Calculated properties

At the r2SCAN level, KAuO2 (Pmmm) shows an electron–LO-phonon coupling constant αe of 2.38, an electron-polaron binding energy Eb of 89 meV, a polaron mass for electrons of 1.4 m₀, a hole polaron coupling constant (Froehlich alpha) of 3.28, a hole-polaron binding energy Eb of 127 meV and a m_pol (holes) of 3.5 m₀.
At the r2SCAN level, ErCoC2 (Amm2) shows a square root of the a-axis mean-square displacement of C at 298 K of 0.078 Å, a u_rms(C) along b at 298 K of 0.058 Å and a C c-axis RMS displacement at 298 K of 0.065 Å.
According to r²SCAN+rVV10 and r²SCAN, WO2F2 (Cmcm) has a centre of the most intense infrared absorption band of 744 1/cm, an absolute infrared intensity of the most intense band of 2270 km/mol, a total IR intensity of 4903 km/mol and a highest polar LO phonon frequency of 1005 1/cm.
According to r2SCAN, SrCuAs2O7 (P21/c) (remark: without LO-TO splitting) has a highest-frequency Γ mode without LO–TO splitting of 918 1/cm.
According to PBEsol, MnCoAl2 (P4/mmm) has a ħω_p (majority spin) of 3.1 eV, a majority-spin electronic density of states N_↑(EF) of 0.24 per eV per atom, an electron-phonon coupling strength in the majority-spin channel of 0.17, a majority-spin transport electron-phonon coupling constant of 0.15, a spin-resolved plasma frequency (minority channel) of 2.8 eV and a minority-spin DOS at EF of 0.22 per eV per atom.
At the HSE06+SOC level, electrons in BiCuOSe (P4/nmm) shows a thermopower S with 1e+18 carriers/cm³ at 900 K of -325 uV/K, a thermopower S with 1e+19 carriers/cm³ at 900 K of -338 uV/K and a thermopower S with 1e+20 carriers/cm³ at 900 K of -186 uV/K.
According to r2SCAN, BaSnTeO6 (P312) (T = 300 K) has a median group velocity vg of the heat carriers in the most thermally resistive direction of 1.6 km s⁻¹ and a median lifetime of heat-carrying phonons along the direction of lowest thermal conductivity of 15 ps.
At the r²SCAN+SOC level, ordered AlSb0.5P0.5 (P-4m2) (remark: The undoped crystal's own electrons and holes change the coefficient by 10 μV/K or more up to 10¹⁸ per cm³ at 900 K, and the second set's often at heavier doping and lower temperature too. Those values hang on the gap, and on giving electrons and holes the same relaxation time. r2SCAN usually makes a gap too narrow. HSE06 gives these bands a gap of 1.05 eV) shows an intrinsic Seebeck coefficient along the a axis at 600 K of -38 uV/K, an intrinsic Seebeck coefficient along the a axis at 900 K of -13 uV/K, an undoped c-axis Seebeck coefficient at 600 K of -362 uV/K and an undoped c-axis Seebeck coefficient at 900 K of -266 uV/K.